1. Al2O3 on InGaZn4O7 (both amorphous), O vacancy with added 2 H (charge +2; 1.4 Å into the amorphous Al2O3 from the interface; nearest its centre are Al at 1.3 Å, O at 1.4 Å and O at 1.5 Å) in a stack: PBEsol on HSE06 geometries (remark: atoms' shifts narrowly missed their lab check; one small model of the interface; includes a wider rearrangement of the stack) O 1s ΔBE due to the defect (initial state, single atom, r = 5.5 Å from the defect centre) 0.27 eV
2. amorphous InGaZnO4 of low density (5.53 g/cm³), Zn atom (bonded to 5 O; to 4 O without the defect; 2.99 Å from the defect) at an O vacancy (charge +2; the missing O was bonded to 1 In, 1 Ga and 1 Zn; nearest metals Zn at 2.4 Å, In at 2.5 Å, Ga at 2.7 Å, Zn at 3.0 Å and In at 3.2 Å): DFT (r2SCAN) (remark: not checked against measurements; a learned potential made the glass; without the cell's charged background, about 0.2 eV higher per unit of positive charge; with the core hole its sign may differ) initial-state Zn 1s core-level binding energy shift relative to the Zn average in the defect-free film -0.28 eV, ΔEB(Zn 1s, initial state) with respect to the same site in the defect-free cell -0.36 eV
3. zinc-blende InAs (space group F-43m), Ta on In's site, charge +2: DFT (PBEsol) (remark: from a small supercell, whose images affect the defect strongly; the host's gap nearly or wholly closes in this functional) on-site IFC of Ta (isotropic) 16.0 eV/Å²
4. interstitial H in amorphous In-Ga-Zn oxide (In:Ga:Zn = 2:1:1), 171-atom sample no. 5: HISS (remark: a learned potential made the glass; the activation energy is too high, to judge by measurements) percolation threshold energy for long-range hopping above the most stable site, charge state +1 1.75 eV
5. Ge_Rh defect 3.7 Å below the Rh(100) surface: rev-vdW-DF2 (remark: this method missed its lab check on pure metals) substitution energy of Ge for Rh relative to bulk Ge and bulk Rh -0.57 eV
6. wurtzite GaN with 16.7% Be and 16.7% Ti on the cation sublattice, fully relaxed, single Ga32Be8Ti8N48 SQS: r2SCAN+rVV10 mean Born effective charge of gallium at right angles to the c axis 2.71 e, mean transverse (Born) effective charge Z*T of Ga for displacement and polarization along c 2.84 e, mean Born effective charge of beryllium at right angles to the c axis 1.89 e, mean transverse (Born) effective charge Z*T of Be for displacement and polarization along c 1.98 e, mean Born effective charge of titanium at right angles to the c axis 3.57 e, mean transverse (Born) effective charge Z*T of Ti for displacement and polarization along c 4.07 e
7. amorphous SiO2 with 4.1 OH per nm², reaction [C6H4N3]* + Ru(tmm)(CO)3 → [C6H4N3]Ru(tmm)(CO)2* + CO (Ru(tmm)(CO)3 = tricarbonyl(trimethylenemethane)ruthenium) at a full inhibitor layer of benzotriazole (bound by benzotriazole + OH* → C6H4N3* + H2O; 2.1 per nm²), 1.45 nm² cell, gas at 10 Pa: transition-state theory on HSE06-D3(BJ)//r2SCAN+rVV10 (remark: not checked against measurements; from a constrained structure, not a true saddle; one patch of a glass that a learned potential made; the slab has a lower form; the true top may be higher; with estimated vibrations) kB T² d ln k/dT for the reaction from the adsorbed state at 250 °C 1.17 eV, log10(k/s⁻¹) from the adsorbed state at 250 °C 0.6, log10 of the fraction of impinging molecules that react at 250 °C -9.9
8. the reaction SiBr2Cl* → SiBrCl* + Br* on Si-terminated TaSi2(10-12): rev-vdW-DF2 (remark: not checked against measurements) surface reaction energy ΔE, each adsorbate in its own cell -0.28 eV
9. amorphous TiO2 with 4.1 OH per 100 Å² of surface, MoO2Cl2 adsorbed on a full inhibitor layer of butanethiol (bound by BuSH + OH* → C4H9S* + H2O; 2.7 per nm²), less one molecule per cell,, surface cell area 1.46 nm²: r2SCAN+rVV10 (remark: one patch of a glass that a learned potential made) shortest O–Ti distance between the molecule and the surface (O in the molecule, Ti in the surface) 2.15 Å, shortest Cl–Ti distance between the molecule and the surface (Cl in the molecule, Ti in the surface) 2.49 Å, minimum interatomic distance between Mo of the adsorbed molecule and S of the inhibitor layer 2.50 Å, height of the precursor Mo atom above the topmost heavy atom of the undisturbed layer -0.5 Å, Bader charge of the adsorbate -0.26 e
10. InAl7N8 (space group Cm), tungsten at the indium position (WIn), alloy with ordered site occupancies: hybrid DFT (HSE06) (remark: spin-orbit coupling matters here, and is left out; less sure for a partly filled d or f shell; the host's gap may be too narrow) (0/-1) level relative to the valence band maximum 4.42 eV, (0/-1) level's depth below the conduction band minimum 0.13 eV
11. reaction Ni(acac)2* → Ni(acac)* + acac* on Al/Ni-terminated NiAl(110) precovered with 1.8 acac per nm², 1.64 nm² cell, acac: acetylacetonate: RPBE//rev-vdW-DF2 (remark: DFT didn't follow the whole path; the reactant is unbound in this method, so this means little) activation energy (Ea) relative to the adsorbed reactant state 0.89 eV
12. amorphous In-Ga-Zn oxide (In:Ga:Zn = 3:1:2), In atom (with a share of the trapped electrons; neighbours O at 2.27, 2.33 and 2.35 Å; nearest metal Zn at 3.32 Å; 1.66 Å from the defect) at an O vacancy (charge 0; the missing O was bonded to 2 In and 1 Ga; nearest metals In at 1.7 Å, In at 2.3 Å, Ga at 2.4 Å, Ga at 3.1 Å and Zn at 3.5 Å): DFT (r2SCAN) (remark: not checked against measurements; a learned potential made the glass; it may ionize in a larger cell; with the core hole its sign may differ) initial-state In 1s core-level binding energy shift relative to the In average in the defect-free film 0.27 eV, ΔEB(In 1s, initial state) with respect to the same site in the defect-free cell 0.13 eV
13. amorphous In-Ga-Zn-O (In:Ga:Zn = 4:1:1), In atom (neighbours O at 2.11, 2.11, 2.20, 2.21, 2.27 and 2.38 Å; nearest metal In at 3.30 Å; 2.59 Å from the defect) at interstitial H (charge +1; as a hydroxyl; nearest metals In at 2.3 Å, In at 2.6 Å, Zn at 2.6 Å, In at 2.6 Å and In at 2.8 Å): DFT (r2SCAN) (remark: such values missed their lab check, which had only other elements; a learned potential made the glass) ¹¹⁵In nuclear quadrupole coupling constant (C_Q) 112 MHz, EFG asymmetry parameter η 0.56
14. isolated Co_ad on H:Si(100)-(2×1) (one Si–H bond per dimer atom): rev-vdW-DF2 (remark: the same calculation in r2SCAN+rVV10 missed its lab check on barriers; it lies within the top layers, so is no ordinary adatom) ΔE_hop, easy direction 1.359 eV
15. clean CoSi2(111) with the surface stacking sequence Si/Co/Si, Sn atom (in C6H18N3Sn; bonded to 3 N, and to Co and 2 Si of the surface) of reacted Sn(NMe2)4 (split into C6H18N3Sn (on Co and Si) and C2H6N (on Si)), adsorbate coverage of 0.91 per nm²: RPBE ΔSCF on r2SCAN+rVV10 geometries (remark: not checked against measurements; other products may be lower) core-level Sn 3d5/2 binding-energy shift (relative to Sn bonded to 4 N in gaseous Sn(NMe2)4, after adding the adsorbate-free surface's work function) -0.30 eV
16. 2H-WS2 (P63/mmc) with a substitutional Cl_S density of 7.7×10²⁰ cm⁻³ (2.08% of the S sublattice), ordered uncharged dopants in a bulk layered crystal, r2SCAN+rVV10-optimized lattice of the undoped material, spin-orbit effects ignored: LAK on r2SCAN+rVV10 geometries (remark: not checked against measurements; its carriers are neither clearly free nor bound) energy of the conduction valley at 0.25 of the way from K to H relative to the band edge (undoped host) 0.163 eV, change on doping in the energy of the conduction valley at 0.25 of the way from K to H relative to the band edge 0.086 eV
17. gas-phase ligand exchange Ni(CH2CHCH2)Cp + AlCl3 → NiCpCl + Al(CH2CHCH2)Cl2: ωB97X-D3(BJ) (remark: spin-contaminated) ΔSTS (298 K, 1 bar, singlet, step 1 of 2, vs. separated reactants) -179.2 J/(mol K), zero-point part of the activation enthalpy with respect to the separated reactants in step 1 of the 2-step singlet mechanism 1.4 kJ/mol
18. aqueous equilibrium C10H14N2O8²⁻ ⇌ C10H13N2O8³⁻ + H⁺, ligand, in any protonation state: ethylenediaminetetraacetate: PBE0-D3(BJ)/SMD//B3LYP-D4 with 12 explicit outer waters (remark: the method's mean absolute error on like measurements is 1.6 log units) acid dissociation exponent at 25 °C 8.6
19. gas-phase reaction CH3N(CH3)CH2CH2NCH2 → CH3N(CH2)CH3 + CH2NCH2: a collision-limit estimate on r2SCAN-D4//PBE0-D3(BJ) with Lindemann falloff (remark: not checked against measurements) common logarithm of an upper bound to k in s⁻¹ at 300 °C, N2 bath gas at 100 Pa -2.1
20. 3C-silicon carbide, chromium at the silicon position (CrSi), charge q = 0, 2S = 2: HSE06 (partly with r2SCAN force constants) + T-matrix and Boltzmann transport (remark: the same calculation in r2SCAN missed its lab check; leaves out scattering by the defect's spin or reorientation; may not be converged in the phonon mesh; from a small supercell, whose images affect the defect strongly) defect concentration at which κ_latt(300 K) is 10% below its defect-free value 6.3e+18 cm^-3, defect concentration at which κ_latt(300 K) is 50% below its defect-free value 1.4e+20 cm^-3
21. tetragonal BaTiO3(001) film (space group P4mm) between two short-circuited SrO-terminated SrRuO3(001) electrodes, 17 cation planes thick, ending in TiO2, cubic perovskite SrRuO3 strained to fit the film, abrupt single-domain model, with Hf in place of all the outermost cations at its top interface, polarized toward the top interface, at the interface that the polarization points away from: r2SCAN+rVV10 (remark: not checked against measurements) number of contacts from film Ti to electrode Sr, normalized by interface area 25.4 per nm², d_min(Ti_film–Sr_electrode) 3.40 Å, average Ti(film)–Sr(electrode) bond length 3.40 Å, number of contacts from film Ba to electrode Sr, normalized by interface area 6.4 per nm², d_min(Ba_film–Sr_electrode) 3.90 Å, average Ba(film)–Sr(electrode) bond length 3.90 Å
22. neutral Be atom interacting with a neutral As atom in vacuum, pair energy minus the sum of the isolated-atom energies, lowest state found: scalar-relativistic Hartree-Fock (remark: not checked against measurements) interatomic potential at 1.4 Å 6.827 eV, interatomic potential at 1.5 Å 4.258 eV, interatomic potential at 1.6 Å 2.562 eV, interatomic potential at 1.8 Å 0.238 eV, interatomic potential at 2 Å -0.647 eV
23. theta-aluminium oxide, aluminum-site vacancy (VAl), charge -2, spin 1/2, on the Al site with 4 O at a mean 1.77 Å, about Cs symmetry, nucleus: Al with 6 O at 1.84 to 1.96 Å, part of the defect, 3.55 Å from the atom with the most spin: PBEsol on HSE06 geometries (remark: the isotropic part lacks core polarization) ²⁷Al isotropic hyperfine coupling constant -1.97 MHz, axial hyperfine coupling constant b of ²⁷Al with A∥ = a + 2b 0.34 MHz
24. β-Ga2O3 (C2/m) containing Sn_Ga defects at 9.5×10²⁰ cm⁻³ (2.5% of all Ga sites), r2SCAN cell dimensions of the dopant-free crystal, periodic neutral dopants on 6-coordinate sites with O ligands, spin-orbit effects excluded: TASK on r2SCAN geometries (remark: not checked against measurements) electron–dopant coupling strength (RMS matrix element × cell volume, Δk = 0.67 Å⁻¹, 1.19 eV from the CB edge) 110 eV Å³